Calculated properties

Compound & Space group & System & Theory & Remark & Result & measured \\
\hline
TaWTe4 & - & freestanding sheet & r²SCAN & - & N(E) within ~0.2 eV of EF 0.569 states/eV per atom & - \\
FePtNi6 & Pmm2 & - & LDA & - & N(E) within ~0.2 eV of EF 1.280 states/eV per atom; spin polarization around the Fermi energy -66.34 %; highest spin magnetic moment among all atomic sites 2.760 μ_B & - \\
CuSnO2 & - & freestanding sheet & LDA & - & N(E) within ~0.2 eV of EF 0.236 states/eV per atom; mean in-plane stiffness (2D Young's modulus) 63.97 N/m & - \\
RhAl4 & I4/m & on the lattice of CoAl4 & WC & - & N(E) within ~0.2 eV of EF 0.318 states/eV per atom & - \\
hcp Al & P63/mmc & - & PBEsol & - & N(E) within ~0.2 eV of EF 0.420 states/eV per atom; avg. Fermi velocity vF 14.65 10⁵ m/s; GH 21.12 GPa; Hill-averaged Young's modulus 58.23 GPa; stiffness matrix element C11 126.8 GPa; stiffness matrix element C12 63.25 GPa & Al (Fm-3m): shear modulus = 26 GPa (bulk), Young's modulus = 70 GPa (thin rod) \\
Ti2NbMoC4 & R3m & - & PBE & - & N(E) within ~0.2 eV of EF 0.394 states/eV per atom & - \\
MnCo2Ge & Fm-3m & - & PW91 & - & N(E) within ~0.2 eV of EF 0.314 states/eV per atom; avg. Fermi velocity vF 5.195 10⁵ m/s; spin polarization around the Fermi energy 95.62 %; highest spin magnetic moment among all atomic sites 3.124 μ_B & ordered moment = 3.61 μB (for Mn, spin moment, neutron scattering) \\
YFe2 & Fd-3m & on the lattice of ZrFe2 & PBE & - & N(E) within ~0.2 eV of EF 0.769 states/eV per atom; spin polarization around the Fermi energy 1.90 %; highest spin magnetic moment among all atomic sites 1.551 μ_B & unstrained YFe2 (MgCu2 type, Fd-3m): ordered moment = 1.77 μB (for Fe) \\
Nb3Se2Te4 & P3m1 & - & PBE+D3(BJ) & - & N(E) within ~0.2 eV of EF 0.681 states/eV per atom & - \\
MnFeNi2 & I-4m2 & +2.4% biaxial strain in the (001) plane & PBEsol & not the ground state & N(E) within ~0.2 eV of EF 0.946 states/eV per atom; avg. Fermi velocity vF 2.255 10⁵ m/s; spin polarization around the Fermi energy -19.12 %; highest spin magnetic moment among all atomic sites 3.106 μ_B; strain energy 7.570 meV atom⁻¹; average in-plane stress (σxx + σyy)/2 (tensile > 0) 4.192 GPa & - \\
Ni2In2SnSb & P-4m2 & on the lattice of Au2In2SnSb & RPBE & - & N(E) within ~0.2 eV of EF 0.673 states/eV per atom & - \\
Ti2SiGe & P-6m2 & - & LDA & doubtful & N(E) within ~0.2 eV of EF 0.499 states/eV per atom & - \\